First-principles data

| Formula | Space group | System | lab value | Method | Result |
|---|---|---|---|---|---|
| OsYB | Pnma | no spin | - | r²SCAN | crystal density 9.03 g/cc; cohesive energy of the solid 6.50 eV atom⁻¹; density of states at the Fermi level 0.24 per eV per atom |
| ThCaF<sub>6</sub> | Cmmm | - | - | r²SCAN | cell volume per atom 12.7 Å^3/atom |
| PtHg<sub>2</sub>F<sub>6</sub> | R-3 | - | - | r2SCAN+rVV10 | cell volume per atom 15.4 Å^3/atom |
| Tl2HgO2 | P-3m1 | - | - | r2SCAN+rVV10 | magnetic moment 0.00 μB/atom |
| PtLa<sub>2</sub> | I4/mcm | no spin | - | r²SCAN | E<sub>form</sub> -0.81 eV atom⁻¹ |
| sodium aurate | Pmmm | - | - | r²SCAN | cell volume per atom 13.3 Å^3/atom |
| WMnLiF<sub>6</sub> | P-42<sub>1</sub>m | - | - | r2SCAN+U | magnetic moment 0.00 μB/atom |
| K3LiPt2O6 | C2/m | - | - | GGA-PBE | magnetic moment 0.00 μB/atom |
| SrBaOI<sub>2</sub> | Ima2 | - | - | r2SCAN+rVV10 | cell volume per atom 33.4 Å^3/atom |
| Co<sub>2</sub>BiRbO<sub>6</sub> | C2/m | - | - | r2SCAN+rVV10 | incompressibility 66 GPa |
| half-Heusler SnInLi | - | - | - | r²SCAN | crystal density 5.26 g/cc; energy above the convex hull of competing phases -43 meV atom⁻¹; cohesive energy of the solid 2.71 eV atom⁻¹; density of states at the Fermi level 0.02 per eV per atom |
| cubic double perovskite OsScBa<sub>2</sub>O<sub>6</sub> | - | - | - | HSE | E<sub>form</sub> -2.60 eV atom⁻¹ |
| bismuth sesquioxide | C2/c | - | Bi2O3 (β, tetragonal, P-421c): band gap = 2.58 eV | r²SCAN | calculated minimum direct energy gap 2.76 eV |
| Ta2MoN3 | P63/mmc | - | - | GGA-PBE | elastic shear modulus 242.6 GPa; elastic modulus 587 GPa |
| MoNaO<sub>2</sub> | R-3m | - | - | r2SCAN+U | average sound velocity v<sub>m</sub> 3.65 km s⁻¹; longitudinal sound velocity along the fastest direction 6.24 km s⁻¹; minimum sound velocity over all directions 2.93 km s⁻¹; longitudinal acoustic impedance of the polycrystalline aggregate 31.4 MRayl; Cahill–Watson–Pohl κ<sub>L</sub>,min at T = 300 K 1.14 W m-1 K-1 |
| Cu<sub>2</sub>LiP<sub>2</sub> | I4/mmm | - | - | r²SCAN | crystal density 4.62 g/cc; energy above the convex hull of competing phases -21 meV atom⁻¹; density of states at the Fermi level 0.19 per eV per atom |